First-principles data

formula & space group & case & method & calculated band gap [eV] \\
\hline
tetragonal ZrTiSi & P4/nmm, #129 & (1+1) SL & HSE06 & 0.0 \\
monoclinic Rb$_{2}$Al$_{2}$BiAsH$_{2}$ & Pc, #7 & (2+2) SL & HSE06 & 2.0 \\